* SrMgZnGe2 (space group I-4m2), (100) surface, 6.6 Å film: DFT-PBEsol E_vac − EF 3.84 eV
* Zr3C2N(10-10) (space group P-3m1, #164), 11.4 Å film: DFT (r2SCAN) avg. NN distance rNN 2.202 Å, geometric slab thickness excluding atomic radii 10.05 Å, minimum atomic pair distance r_min 2.068 Å